{"formula": "amorphous InGaZnO4 bearing 6.9 OH groups per square nanometer", "case": "surface Ga atom (bonded to 4 O, and to O of the adsorbate; 2.3 Å below the adsorbate-free surface's top heavy atom) beside intact adsorbed MeOH, at a coverage of 0.86/nm²", "xc": "r2SCAN+rVV10", "remark": "one small patch, and a learned potential made the glass; the surface is metastable, as it has a lower form; at best metastable, as a reacted form is lower", "Ga-O bond length (min) [Å]": 1.86, "longest Ga–O bond length [Å]": 1.96, "surface–adsorbate Ga–O bond length [Å]": 2.14}